Simulation summary

a collision-limit estimate on ωB97M(2)//PBE0-D3(BJ) gives the gas-phase reaction [Hf(SiH3)4]2 → 2 Hf(SiH3)4 (remark: not checked against measurements) an upper bound on log10(k∞/s⁻¹) at 200 °C of -31.2, an upper bound on log10(k∞/s⁻¹) at 300 °C of -21.3 and an upper bound on log10(k∞/s⁻¹) at 400 °C of -14.4.
ωB97M-V//ωB97X-D3(BJ) predicts that the gas-phase reaction Si(OCH3)3(CH2CH2CH3) + SiH(OSiH3)3 → SiH(OCH3)2(CH2CH2CH3) + Si(OCH3)(OSiH3)3 (second reactant: a molecular model of a hydride; surface modeled: silica) (remark: not checked against measurements) has an enthalpy change of the reaction at 298 K of 1.8 kJ mol⁻¹, a Gibbs free energy of reaction at 100 °C and 1 bar of -6.2 kJ mol⁻¹, a Gibbs free energy of reaction at 200 °C and 1 bar of -7.9 kJ mol⁻¹, a Gibbs free energy of reaction at 300 °C and 1 bar of -9.5 kJ mol⁻¹ and a Gibbs free energy of reaction at 400 °C and 1 bar of -11.1 kJ mol⁻¹.
HSE06 on r²SCAN+rVV10 geometries predicts that ZB GaN:Be,O (4.17% of cations replaced by Be, 4.17% of anions by O) (stress-free, one quasi-random Ga46Be2N46O2 cell) (remark: not checked against measurements) has a valence band offset relative to the wurtzite phase (anion-aligned) of 0.01 eV and a LUMO level relative to the wurtzite phase's LUMO, aligned at the anions of -0.18 eV.
RPBE//r²SCAN+rVV10 predicts that the reaction CCTBA → C12H9Co2O6* + H* (by C-H scission; CCTBA = dicobalt hexacarbonyl tert-butylacetylene) on bare (0001) face of ruthenium (1.01 nm² cell) (remark: r2SCAN+rVV10 missed its lab check on barriers; the adsorbed molecule has a nearly broken bond) has an E_TS − E_IS, with the adsorbed state as initial state (IS) of 0.25 eV.
DFT (r2SCAN) predicts that the fluorine-on-oxygen substitutional defect in InGaZnO4 (amorphous, 3 K/ps cooling) (charge -1, as a fluoride ion, with two electrons trapped near it, with F bonded to Zn at 2.04 Å, Zn at 2.11 Å, Ga at 2.31 Å) (remark: a learned potential made the glass) has a maximum harmonic wavenumber ν̃_max of the defect atoms, host held fixed of 306 cm^-1 and a net charge on that F (Bader partitioning) of -0.82 e.
r²SCAN+rVV10 predicts that a 4-atom Rh cluster on α-cristobalite SiO2(101) with 4.9 Si-CH3 per nm² (lowest form found, unreacted with the surface) (remark: this method missed its lab check; an atom lies within the surface; rests on an intact structure that is metastable against reacting with the surface) has a binding energy per atom relative to isolated adatoms (positive = bound) of 1.24 eV and an E_(N−1) + E_1 − E_N (adsorbed clusters and isolated adatom) of 2.63 eV.
HSE06 on r²SCAN+rVV10 geometries gives a free-standing (100) film of 6 cation layers cut from antipolar orthorhombic (Pbca) HfO2 (indexed on a 10.0 × 5.2 × 5.0 Å cell, 1×2 cell, bare) (remark: not checked against measurements; the k-mesh can miss a band edge) a VBM depth below the mean vacuum level of the two faces of 8.16 eV, an electron affinity referenced to the mean vacuum level of the two surfaces of 2.78 eV and a theoretical energy band gap (counting any surface states) of 5.38 eV.
RPBE+D4 gives Cl substituting for Si at the coincidence interface of Si-terminated CoSi2(111) with two sheets of graphene (one solute atom per 1.10 nm², matched at 3:7 surface cells, rotated by 10.9°, graphene strained by 0.1% and 0.1%) (remark: not checked against measurements; an idealized interface, with no sites tried inside the graphene) an impurity segregation energy at the most favourable site with respect to a substitutional lattice site in bulk CoSi2 (negative = exothermic) of -3.64 eV.
hybrid DFT (HSE06) predicts that Au(i) in β-Si3N4 (in the lowest form on its migration path) (remark: not checked against measurements) has an algebraically smallest eigenvalue of P_ij, the elastic dipole tensor, in the +1 charge state with E_F at the valence-band edge (positive if the crystal expands) of 3.7 eV, an intermediate principal component of the defect elastic dipole in charge state +1, Fermi energy at the valence-band maximum, positive for a defect that expands the host of 9.2 eV and a largest elastic dipole eigenvalue at charge +1, Fermi energy at the valence-band maximum (positive if the lattice expands) of 9.2 eV.
transition-state theory on r²SCAN+rVV10 (no better than guessing on published processes) gives the initial uptake of tetrakis(dimethylamido)hafnium after the inhibitor pivalic acid (100 Pa; a full layer wherever it stays) on bare Cu(111) versus amorphous SiO2 with 4.1 OH per nm² (precursor at 10 Pa) (remark: this method missed its lab check on sticking probabilities; first steps on ideal surfaces, not a film's selectivity; one patch of a glass that a learned potential made; the slab has a lower form; this approach missed its lab check on selectivity; uptake on Cu(111) is rough; uptake on SiO2 may be too high) a lg of the substrate-to-substrate uptake rate ratio, Cu(111) divided by SiO2, T = 150 °C of -11.7 and a lg of the substrate-to-substrate uptake rate ratio, Cu(111) divided by SiO2, T = 250 °C of -9.0.
TASK on r²SCAN geometries gives Ge (Fd-3m) with Si on 3.12% of the Ge sites (1.4×10²¹ cm⁻³) (periodic array of neutral dopants, at the undoped r2SCAN lattice, no spin-orbit coupling, conduction band edge taken at L) (remark: the same calculation in HSE06 missed its lab check; the band edge that is followed isn't the host's outermost in this method) a theoretical E_g(doped) − E_g(undoped), taken between host-like band edges of 0.028 eV.
hybrid DFT (HSE06) predicts that the Zn(Si)–Zn(Si) complex in Si (charge 0, spin 1, about D3d symmetry, nucleus: Si with 4 Si at 2.34 to 2.36 Å, 2.34 Å from the atom with the most spin, mean of 12 alike) (remark: the ground state is unsure; probably depends on the cell's size; the isotropic part lacks core polarization) has a ²⁹Si a_iso of 1.95 MHz and an anisotropic part b of the silicon-29 hyperfine interaction (where A∥ = a + 2b) of -1.07 MHz.
ωB97X-D3(BJ) gives the gas-phase protolysis Pt(acac)2 + HCl → Pt(acac)Cl + Hacac (Hacac: acetylacetone (enol), acac: acetylacetonate) a singlet TS entropy relative to isolated reactants (T = 298 K, p = 1 bar) of -132.6 J/(mol K) and a ZPVE term in the enthalpy barrier for the singlet channel with respect to infinitely separated reactants of -0.1 kJ mol⁻¹.
PBE0-D3(BJ)//ωB97X-D3(BJ) predicts that the gas-phase dissociative ionization e⁻ + Sc(OMe)2 → Sc(OMe) + OCH3⁺ (rearranged) + 2 e⁻ (remark: not checked against measurements) has a thermochemical threshold E_th(0 K) of 11.95 eV.
HSE06 (partly with r²SCAN force constants) + T-matrix and Boltzmann transport predicts that Ag on Al's site in wurtzite AlN (P63mc) (charge -2, no free-carrier scattering, 1e20 defects/cm³) (remark: the same calculation in r2SCAN missed its lab check on dopants that give free carriers; the defect's scattering is probably a little low; from a small supercell, whose images affect the defect strongly) has an avg. phonon-defect relaxation rate 1/τ_def (f = 2 THz) of 9.3 ns⁻¹, an avg. phonon-defect relaxation rate 1/τ_def (f = 3 THz) of 330 ns⁻¹, an avg. phonon-defect relaxation rate 1/τ_def (f = 4 THz) of 47 ns⁻¹, an avg. phonon-defect relaxation rate 1/τ_def (f = 6 THz) of 71 ns⁻¹, an avg. phonon-defect relaxation rate 1/τ_def (f = 8 THz) of 140 ns⁻¹ and an avg. phonon-defect relaxation rate 1/τ_def (f = 12 THz) of 150 ns⁻¹.
rev-vdW-DF2 predicts that the surface reaction Ti(NH3)Cl4(ads) → Ti(HCl)(NH2)Cl3(ads) on TiN(100) with N/Ti termination has a N-H bond length in the transition state (breaking bond) of 1.56 Å, a transition-state Cl–H distance for the bond being formed of 1.42 Å, a magnitude of the TS imaginary frequency with the slab atoms held fixed of 218 cm^-1, a Q_ads^TS (Bader, net) of -0.83 e and a ZPVE correction to the forward barrier height of -0.16 eV.
DD-PBE0 on r²SCAN geometries gives an interstitial Sn atom in a-SiOₓ (x = 1.5) (charge +2, Fermi level at mid-gap, mean over cells' lowest sites) (remark: not checked against measurements; the glass is a bond-switching model) a solution energy referenced to the isolated Sn atom of 1.24 eV.
ωB97M-V//ωB97X-D3(BJ) gives the gas-phase dissociative electron attachment e⁻ + GeMe3(OiPr) → GeMe3⁻ + OiPr (remark: not checked against measurements) a thermochemical threshold E_th(0 K) of 2.83 eV.
detailed balance with unit sticking on optB88-vdW//rev-vdW-DF2 gives CH3NCH2 adsorbed on the Al-terminated (110) surface of γ-TiAl (remark: the same calculation in rev-vdW-DF2 missed its lab check on binding energies) a log10 of the thermal desorption rate constant k_des in s⁻¹ at 200 °C of 2.4, a log10 of the thermal desorption rate constant k_des in s⁻¹ at 300 °C of 5.1 and a log10 of the thermal desorption rate constant k_des in s⁻¹ at 400 °C of 7.0.
optB88-vdW//rev-vdW-DF2 gives the step IrH* + H* → Ir* + H2* on the Al/Ir-terminated IrAl(110) surface (remark: the same calculation in rev-vdW-DF2 missed its lab check; no saddle was found on the path) a peak energy of the proposed reaction pathway with respect to the separately adsorbed reactants of 1.04 eV.
r²SCAN on r²SCAN+rVV10 geometries gives reacted HF (split into F (on Mo) and H (on Mo)) on adsorbate-free Mo (110) facet (coverage 0.89 per nm²) (remark: other products may be lower) a work function (WF) of the surface with the adsorbed species of 4.65 eV.
ωB97M-V/SMD//B3LYP-D4 with 12 explicit outer waters gives N2H5⁺ dissolved in water (singlet, protonated at amine N; ligand, in any protonation state: hydrazine) an average total IAO charge on the outer-sphere water molecules of 0.14 e.
CCSD(T)//ωB97X-D3(BJ) gives the gas-phase dissociation iPr → CMe2 + H (parent molecule: isopropyl radical) (remark: not checked against measurements; a ground state's spin is unsure) a bond strength (BDE, 0 K) of 4.38 eV.
rev-vdW-DF2 gives the reaction C2H2* → 2 CH* on N-terminated ε-TaN(10-11) (remark: this method missed its lab check; a much lower path may exist) an E_a from the adsorbed reactant of 2.28 eV and a transition-state energy relative to the gas-phase reactant of -1.36 eV.